Computed values

compound, case, functional, remark, result
amorphous Al2O3 with 7.2 OH per 100 Å² of surface, "reaction O-H* + HfCl4 → O-HfCl3* + HCl at a full inhibitor layer of butylphosphonic acid (bound by BuPO3H2 + OH* → PC4H10O3* + H2O; 5.4 per nm²), less one molecule per cell,, 1.11 nm² cell, gas at 10 Pa", transition-state theory on ωB97M-V//r2SCAN+rVV10, "not checked against measurements; from a constrained structure, not a true saddle; one patch of a glass that a learned potential made; the products lie above the transition state; the reference layer relaxed to a lower form; the slab has a lower form; the top may be a constrained point on the way into the layer; with estimated vibrations", "log10 of the net rate per site in s⁻¹ at 150 °C, ignoring competing reactions 1.8; log10 of the net rate per site in s⁻¹ at 250 °C, ignoring competing reactions 1.4; log10 of the net rate per site in s⁻¹ at 350 °C, ignoring competing reactions 1.1"
"amorphous Si3N4, surface groups: 4.3 NH2/nm² + 4.3 NH/nm²", "reaction N-H* + RuO4 → N-RuO3(OH)*, 1.16 nm² cell, gas at 10 Pa", transition-state theory on r2SCAN+rVV10, "this method missed its lab check on sticking probabilities; a lower path may exist; a spin crossing wasn't calculated; an electron probably moves on adsorption; its edge-sharing tetrahedra may be unusually reactive; its electronic state is in doubt; one patch of a glass that a learned potential made; the product can fall back, so it assumes a further step that takes 1 s; the slab has a lower form; with estimated vibrations", "log10 of the net rate per site in s⁻¹ at 150 °C, ignoring competing reactions -10.1; log10 of the net rate per site in s⁻¹ at 250 °C, ignoring competing reactions -10.7; log10 of the net rate per site in s⁻¹ at 350 °C, ignoring competing reactions -11.1; log10 of the net rate per site in s⁻¹ at 450 °C, ignoring competing reactions -11.3"
clean TiN (100) facet, "reaction [C5HF6O2]* + Ru(tmm)(CO)3 → [C5HF6O2]Ru(tmm)(CO)2* + CO (Ru(tmm)(CO)3 = tricarbonyl(trimethylenemethane)ruthenium) at a full inhibitor layer of hexafluoroacetylacetone (enol) (bound by Hhfac → C5HO2F6* + ½ H2; 2.8 per nm²), 1.78 nm² cell, gas at 10 Pa", transition-state theory on optB88-vdW//r2SCAN+rVV10, "not checked against measurements; from a constrained structure, not a true saddle; its electronic state is in doubt; the final products' energy is unknown; with estimated vibrations", "log10 of the net rate per site in s⁻¹ at 150 °C, ignoring competing reactions -65.7; log10 of the net rate per site in s⁻¹ at 250 °C, ignoring competing reactions -53.6; log10 of the net rate per site in s⁻¹ at 350 °C, ignoring competing reactions -45.3"
dried a-SiO2 substrate with strained Si exposed at the surface and free OH at 1.4 groups/nm², "reaction SiHCl3 → SiCl3* + H*, 1.45 nm² cell, gas at 10 Pa", transition-state theory on HSE06-D3(BJ)//r2SCAN+rVV10, "r2SCAN+rVV10 missed its lab check on sticking probabilities; one patch of a glass that a learned potential made; the product can fall back, so it assumes a further step that takes 1 s; the slab has a lower form", "log10 of the net rate per site in s⁻¹ at 150 °C, ignoring competing reactions -1.6; log10 of the net rate per site in s⁻¹ at 250 °C, ignoring competing reactions -1.3; log10 of the net rate per site in s⁻¹ at 350 °C, ignoring competing reactions -1.2; log10 of the net rate per site in s⁻¹ at 450 °C, ignoring competing reactions -2.0"
bare W(110), "reaction HfCl4 → HfCl3* + Cl* at a full inhibitor layer of butylphosphonic acid (bound by BuPO3H2 → PC4H10O3* + ½ H2; 5.4 per nm²), 1.48 nm² cell, gas at 10 Pa", transition-state theory on r2SCAN+rVV10, "not checked against measurements; from a constrained structure, not a true saddle; includes a rearrangement of the surface; the inhibitors move aside, over an unknown barrier; the product can fall back, so it assumes a further step that takes 1 s; the top may be a constrained point on the way into the layer; with estimated vibrations", "log10 of the net rate per site in s⁻¹ at 150 °C, ignoring competing reactions -15.3; log10 of the net rate per site in s⁻¹ at 250 °C, ignoring competing reactions -12.5; log10 of the net rate per site in s⁻¹ at 350 °C, ignoring competing reactions -11.8"
amorphous InGaZnO4 with 6.9 OH per nm², "reaction MoO2Cl2 → MoO2Cl* + Cl*, 1.16 nm² cell, gas at 10 Pa", transition-state theory on optB88-vdW//r2SCAN+rVV10, "r2SCAN+rVV10 missed its lab check on sticking probabilities; no saddle was found; one patch of a glass that a learned potential made; the adsorbed molecule has a nearly broken bond; the product can fall back, so it assumes a further step that takes 1 s; the slab has a lower form", "log10 of the net rate per site in s⁻¹ at 150 °C, ignoring competing reactions 4.3; log10 of the net rate per site in s⁻¹ at 250 °C, ignoring competing reactions 4.2; log10 of the net rate per site in s⁻¹ at 350 °C, ignoring competing reactions 3.8; log10 of the net rate per site in s⁻¹ at 450 °C, ignoring competing reactions 1.6"
clean ruthenium (0001) surface, "reaction Ru(dmbd)(CO)3 → C9H9O3Ru* + H* (by C-H scission; Ru(dmbd)(CO)3 = tricarbonyl(2,3-dimethylbutadiene)ruthenium) at a full inhibitor layer of ethanol (bound by EtOH → C2H5O* + ½ H2; 5.7 per nm²), 1.57 nm² cell, gas at 10 Pa", transition-state theory on rev-vdW-DF2//r2SCAN+rVV10, "not checked against measurements; an unconfirmed saddle; assumes that the H is carried off; the inhibitors move aside, over an unknown barrier; with estimated vibrations", "log10 of the net rate per site in s⁻¹ at 150 °C, ignoring competing reactions -23.1; log10 of the net rate per site in s⁻¹ at 250 °C, ignoring competing reactions -19.2; log10 of the net rate per site in s⁻¹ at 350 °C, ignoring competing reactions -16.6"
amorphous Ta2O5 with 4.7 OH per 100 Å² of surface, "reaction OH* + EtOH → OEt* + H2O (EtOH = ethanol), 1.27 nm² cell, gas at 10 Pa", transition-state theory on optB88-vdW//r2SCAN+rVV10, r2SCAN+rVV10 missed its lab check on sticking probabilities; one patch of a glass that a learned potential made; the slab has a lower form, "log10 of the net rate per site in s⁻¹ at 150 °C, ignoring competing reactions 4.5; log10 of the net rate per site in s⁻¹ at 250 °C, ignoring competing reactions 4.3; log10 of the net rate per site in s⁻¹ at 350 °C, ignoring competing reactions 3.9; log10 of the net rate per site in s⁻¹ at 450 °C, ignoring competing reactions 3.4"
clean copper (111) surface, "reaction SiMe2(C2H4CF3)(NMe2) → C7H15F3NSi* + H* (by C-H scission; SiMe2(C2H4CF3)(NMe2) = (dimethylamino)dimethyl(3,3,3-trifluoropropyl)silane), 0.88 nm² cell, gas at 10 Pa", transition-state theory on optB88-vdW//r2SCAN+rVV10, r2SCAN+rVV10 missed its lab check on sticking probabilities; assumes that the H is carried off; crowded by its periodic images, "log10 of the net rate per site in s⁻¹ at 150 °C, ignoring competing reactions -0.3; log10 of the net rate per site in s⁻¹ at 250 °C, ignoring competing reactions -0.6; log10 of the net rate per site in s⁻¹ at 350 °C, ignoring competing reactions -0.8; log10 of the net rate per site in s⁻¹ at 450 °C, ignoring competing reactions -0.9"
amorphous HfO2 with 6.7 OH per nm², "reaction [CH3S]* + Hf(NMe2)4 → NMe2* + [CH3S]Hf(NMe2)3 (Hf(NMe2)4 = tetrakis(dimethylamido)hafnium) at a full inhibitor layer of methanethiol (bound by MeSH + OH* → CH3S* + H2O; 3.3 per nm²), 1.19 nm² cell, gas at 10 Pa", transition-state theory on ωB97M-V//r2SCAN+rVV10, "not checked against measurements; from a constrained structure, not a true saddle; one patch of a glass that a learned potential made; the products lie above the transition state; the separated products may be too high; with estimated vibrations", "log10 of the net rate per site in s⁻¹ at 150 °C, ignoring competing reactions -3.7; log10 of the net rate per site in s⁻¹ at 250 °C, ignoring competing reactions -4.4; log10 of the net rate per site in s⁻¹ at 350 °C, ignoring competing reactions -5.0"
clean cobalt (0001) surface, "reaction [C4H9S]* + Hf(NMe2)4 → NMe2* + [C4H9S]Hf(NMe2)3 (Hf(NMe2)4 = tetrakis(dimethylamido)hafnium) at a full inhibitor layer of butanethiol (bound by BuSH → C4H9S* + ½ H2; 6.1 per nm²), less one molecule per cell,, 1.47 nm² cell, gas at 10 Pa", transition-state theory on rev-vdW-DF2//r2SCAN+rVV10, "not checked against measurements; an inhibitor lifts off the surface, over an unknown barrier; from a constrained structure, not a true saddle; the final products' energy is unknown; with estimated vibrations", "log10 of the net rate per site in s⁻¹ at 150 °C, ignoring competing reactions -51.6; log10 of the net rate per site in s⁻¹ at 250 °C, ignoring competing reactions -42.8; log10 of the net rate per site in s⁻¹ at 350 °C, ignoring competing reactions -36.7"
"model Ru native oxide: disordered RuO2 overlayer on Ru(0001), 3.8 OH per nm²", "reaction [C4H9S]* + Ru(tmm)(CO)3 → [C4H9S]Ru(tmm)(CO)2* + CO (Ru(tmm)(CO)3 = tricarbonyl(trimethylenemethane)ruthenium) at a full inhibitor layer of butanethiol (bound by BuSH + OH* → C4H9S* + H2O; 3.8 per nm²), less one molecule per cell,, 1.57 nm² cell, gas at 10 Pa", transition-state theory on optB88-vdW//r2SCAN+rVV10, not checked against measurements; an unconfirmed saddle; its electronic state is in doubt; one patch of a glass that a learned potential made; the reference layer relaxed to a lower form; with estimated vibrations, "log10 of the net rate per site in s⁻¹ at 150 °C, ignoring competing reactions -15.7; log10 of the net rate per site in s⁻¹ at 250 °C, ignoring competing reactions -12.9; log10 of the net rate per site in s⁻¹ at 350 °C, ignoring competing reactions -11.0"
clean molybdenum (110) surface, "reaction MoCl5 → MoCl4* + Cl* at a full inhibitor layer of 3-hexyne (bound by hexyne → C6H9* + ½ H2; 3.3 per nm²), less one molecule per cell,, 1.54 nm² cell, gas at 10 Pa", transition-state theory on optB88-vdW//r2SCAN+rVV10, "not checked against measurements; an unconfirmed saddle; other bonds change too; the product can fall back, so it assumes a further step that takes 1 s; with estimated vibrations", "log10 of the net rate per site in s⁻¹ at 250 °C, ignoring competing reactions 3.4; log10 of the net rate per site in s⁻¹ at 400 °C, ignoring competing reactions 2.7; log10 of the net rate per site in s⁻¹ at 550 °C, ignoring competing reactions 2.2"
hydroxylated m-ZrO2(-111) with 4.5 bridging OH/nm², "reaction Hf(NO3)4 → Hf(NO3)3* + NO3*, 1.33 nm² cell, gas at 10 Pa", transition-state theory on HSE06-D3(BJ)//r2SCAN+rVV10, "r2SCAN+rVV10 missed its lab check on sticking probabilities; a higher saddle may lie on the way; includes a rearrangement of the surface; the adsorbed molecule has a nearly broken bond; the product can fall back, so it assumes a further step that takes 1 s", "log10 of the net rate per site in s⁻¹ at 150 °C, ignoring competing reactions -1.9; log10 of the net rate per site in s⁻¹ at 250 °C, ignoring competing reactions -1.4; log10 of the net rate per site in s⁻¹ at 350 °C, ignoring competing reactions -1.1; log10 of the net rate per site in s⁻¹ at 450 °C, ignoring competing reactions -0.9"
"Mo native oxide, modeled as a-MoO3 with 4.1 OH/nm²", "reaction [C4H9S]* + HfCl4 → Cl* + [C4H9S]HfCl3 at a full inhibitor layer of butanethiol (bound by BuSH + OH* → C4H9S* + H2O; 4.1 per nm²), less one molecule per cell,, 1.46 nm² cell, gas at 10 Pa", transition-state theory on optB88-vdW//r2SCAN+rVV10, not checked against measurements; no saddle was found; one patch of a glass that a learned potential made; the products lie above the transition state; with estimated vibrations, "log10 of the net rate per site in s⁻¹ at 150 °C, ignoring competing reactions -6.3; log10 of the net rate per site in s⁻¹ at 250 °C, ignoring competing reactions -2.0; log10 of the net rate per site in s⁻¹ at 350 °C, ignoring competing reactions -0.6"